Computed values

formula & case & method & remark & effective correlation energy U [eV] \\
\hline
peroxide O-O dimer (self-trapped holes, defect charge +2) in amorphous In-Zn-O (1:2 In:Zn) & on atoms within a few Å of an O site at the top of the valence band, originally bonded to Zn at 1.99 Å, In at 2.12 Å, In at 2.41 Å, Zn at 2.49 Å & r2SCAN & a learned potential made the glass; not checked against measurements, and a related check on crystals missed; a single hole may be bound too weakly; one site in one model; includes a lasting rearrangement of the glass; a lower form of another sort isn't counted; the holes would rather be in the valence band & -0.57 \\